Simulation summary

We ran r2SCAN on interstitial H in Co2Rh in I4/mmm and found that its binding energy of one added H atom is -0.32 eV, its volume that one added H atom takes up is 1.6 Å³, its change of the cell's net moment with one H atom added is -0.49 μB and its net moment lost on adding one H atom is 0.49 μB. When interstitial H in In5Te6 in C2/m is calculated with r²SCAN+rVV10, the binding energy of one added H atom is -0.85 eV, the volume that one added H atom takes up is 8.2 Å³ and the change of the cell's net moment with one H atom added is 0.00 μB.